Simulation summary

Formula	Symmetry	System	Method	Remark	Result
PdAu$_2$In	I$\bar{4}$m2, tetragonal	-	OFR2	-	N(E) within ~0.2 eV of E$_F$ 0.394 states/eV per atom; Fermi-surface average of v$_F$ 8.741 10⁵ m/s
Ti$_2$Pd$_2$GaBi (110) surface	I$\bar{4}$2d, tetragonal	8.6 Å thick film	r2SCAN+D3(BJ)	-	ionization potential 4.10 eV
Ag$_2$Bi$_2$O$_2$SSe	P4mm, tetragonal	substitutional chlorine on the sulfur site (Cl$_{S}$), 1 in every 4 substituted	rVV10	-	ΔE$_{sub}$ -0.25 eV
Ba$_2$SrZn$_2$Ga$_2$ (11$\bar{2}$0) surface	R$\bar{3}$m, rhombohedral	6.7 Å thick film	HISS	-	electron work function 2.70 eV
PdNi$_4$In	F$\bar{4}$3m, cubic	-	DFT (PBEsol)	-	formation energy per atom -0.09 eV atom⁻¹
MgZnGeO4	Imma	-	vdW-DF-C09	-	V/N 10.4 Å³ per atom
Hf$_6$Zr$_2$N	Fm$\bar{3}$m, cubic	-	DFT (r2SCAN)	-	a-axis lattice constant 9.010 Å
Ba$_2$Cu$_2$O$_3$ (100) surface	C2/m, monoclinic	19.4 Å thick film	rVV10	doubtful: it includes the strain energy of another functional's geometry	surface formation energy 0.66 J m-2
GeSiC	I$\bar{4}$m2, tetragonal	substitutional phosphorus on the silicon site (P$_{Si}$), 1 in every 10 substituted	r2SCAN+SOC	-	N(E) within ~0.4 eV of E$_F$ 0.113 states/eV per atom
V$_3$GaO$_8$	Cm, monoclinic	substitutional titanium on the vanadium site (Ti$_{V}$) (site 1 of 3), Ti doping level: 16.7%	DFT (r2SCAN)	-	net spin magnetic moment per cell 3 μ_B; maximum local spin moment 0.826 μ_B
La2Ni2Ga	P4/mbm	Fe substituting for Ni, 1 in 12	hybrid DFT (HSE06)	-	N(E) within ~0.4 eV of E$_F$ 0.536 states/eV per atom
davemaoite (calcium metasilicate)	Pm$\bar{3}$m, cubic	substitutional strontium on the calcium site (Sr$_{Ca}$), Sr doping level: 12.5%	GW (G₀W₀@HSE06)	-	calculated width of the largest electronic gap close to E$_F$ 6.808 eV; calculated E$_{LUMO}$ − E$_{HOMO}$ 6.808 eV